Calculations on Pb2NI (space group R-3m) with GGA-PBE yield a density of states within about 0.2 eV of the Fermi level of 0.153 states/eV per atom and a mean Fermi velocity of 4.574 10⁵ m/s.
Calculations on MnCoPd3Ni3 (space group P-4m2) (+1% biaxial strain in the (001) plane, other dimensions held) with GGA-PBEsol yield a density of states within about 0.2 eV of the Fermi level of 1.097 states/eV per atom, a spin polarisation near the Fermi level of -69.89 %, a largest spin moment on one atom of 3.521 μB, an energy relative to the unstrained cell of 3.277 meV/atom and a mean in-plane stress, positive in tension of 4.167 GPa.
Calculations on ordered Si0.5Ge0.5 (space group I-4m2) with revPBE yield a density of states within about 0.2 eV of the Fermi level of 0.362 states/eV per atom and a mean Fermi velocity of 13.21 10⁵ m/s.
With GGA-PBE, we obtain for Sr2TiRuO6 (space group I4/m) (+2.4% biaxial strain in the (001) plane) a density of states within about 0.2 eV of the Fermi level of 0.253 states/eV per atom, a spin polarisation near the Fermi level of -78.28 %, a largest spin moment on one atom of 1.373 μB, an energy relative to the unstrained cell of 12.22 meV/atom and a mean in-plane stress, positive in tension of 6.766 GPa.